Calculated properties

[HSE06] L21 TiFe2Sn, applied [001]–[110] shear of +5.4%: theoretical minimum direct energy gap = 1.393 eV, elastic strain energy = 18.37 meV per atom, shear stress component = 8.220 GPa
[HSE06] Ni2CuMg3 (No. 164): average volume per atom = 14 Å^3/atom